crystal; symmetry; system; lab value; method; remark; calculated band-gap energy [eV]
LiLaGeO4; I-4; -; -; GGA-PBE; -; 4.29
Cs2BiInI6; C2/m; -; -; HSE; -; 1.03
LiCaF3; R3c; -; -; HSE; -; 9.67
MgNi(CN)2; R-3m; -; -; HSE; -; 0.00
Li2CaGeO4; I-4; -; -; HSE; -; 5.55
RbScS2; R-3m; -; -; DD-r²SCANH with spin-orbit coupling; -; 3.30
Ac2NiVO6; C2/m; -; -; r²SCAN; -; 0.35
thallium(III) oxide fluoride (TlOF); R-3m; -; -; r²SCAN; -; 0.00
Au3In(CN)6; P-31m; -; -; r²SCANh; -; 3.04
Cs4Sn5; I4; -; -; r²SCAN+rVV10; -; 0.72
Te3O8; C2; -; -; HSE; -; 3.05
KLiZn2P2; P-3m1; -; -; HSE; -; 2.24
Cu2MnGeTe4; I-4; -; -; r²SCAN; -; 0.21
CsHg4BrCl4; C2/m; -; -; r²SCAN+rVV10; -; 2.77
CsAgF5; P4/mmm; -; -; r²SCAN; -; 0.24
CsLiZrF6; P6_322; -; -; r²SCAN; -; 7.66
KIF4; C2/m; -; -; PBE0; -; 4.91
PNH3Cl3; P-1; no spin; -; r²SCAN+D4; -; 3.69
ordered BiI1.5Cl1.5; Fdd2; -; -; HSE; -; 3.39
CsHIF7; P-1; -; -; GGA-PBE; -; 4.65
RaSrSF2; P4/nmm; -; -; r²SCAN+rVV10; -; 3.74
SrCdO2; R-3m; -; -; HSE; -; 3.18
Mg2AlSbN4; Pc; -; -; r²SCAN+rVV10; -; 2.62
K2PdSe2; Immm; -; -; HSE; -; 1.52
RbSnVSe4; P2_1; -; -; r²SCAN+rVV10; -; 1.24
Sm(SeO3)F; P2_1/m; -; -; HSE; 4f levels left out; 5.56
Ag3VS4; P-43m; -; -; r²SCAN+rVV10; -; 0.89
SrTiO3; R3m; -; SrTiO3 (perovskite): band gap = 3.2 eV (indirect, approximate); r²SCAN; -; 2.41
BaSr2S4; Immm; -; -; HSE; -; 3.02
thortveitite-type indium digermanate; C2/m; -; band gap = 4.43 eV; HSE; -; 3.86
BaFe2N2; I4/mmm; -; -; r²SCAN; -; 0.00
Sr4GeAs4; P-43n; -; -; r²SCAN; -; 1.10